Simulation summary

TiSi [Cmmm]
functional: rVV10
electronic DOS in a window of about ±0.2 eV centered on the Fermi energy: 0.579 states/eV per atom
mean Fermi velocity ⟨vF⟩: 4.090 10⁵ m/s

ordered InP₀.₄Sb₀.₆ [Immm], (010) facet, film thickness 11.5 Å
functional: r2SCAN
electronic DOS in a window of about ±0.2 eV centered on the Fermi energy: 0.331 states/eV per atom

CaIn2Ga2 [I4/mmm], (100) surface, 6.8 Å film
functional: PBEsol
electronic DOS in a window of about ±0.2 eV centered on the Fermi energy: 0.575 states/eV per atom

Au₅Pd₄ [I4/mmm]
functional: PBEsol
electronic DOS in a window of about ±0.2 eV centered on the Fermi energy: 0.549 states/eV per atom

PtGdP, thin film exposing the (112̄0) face, thickness ~10 Å, La replacing the outermost Gd atoms
functional: r2SCAN
electronic DOS in a window of about ±0.2 eV centered on the Fermi energy: 0.275 states/eV per atom
spin polarization around the Fermi energy: 9.32 %
largest single-site spin moment (m_max): 7.097 Bohr magnetons

Sr2TcO4 [I4/mmm], (001) surface, 19.2 Å film
functional: PBEsol
electronic DOS in a window of about ±0.2 eV centered on the Fermi energy: 0.327 states/eV per atom

Al₂Ni₃Co₂ [C2/m], (100) facet, film thickness 11.2 Å
functional: AM05
electronic DOS in a window of about ±0.2 eV centered on the Fermi energy: 1.093 states/eV per atom
spin polarization around the Fermi energy: -45.29 %
largest single-site spin moment (m_max): 1.496 Bohr magnetons

RhMo₂V₃ [P4/mmm], (110) facet, film thickness 8.6 Å
functional: SG4
electronic DOS in a window of about ±0.2 eV centered on the Fermi energy: 1.163 states/eV per atom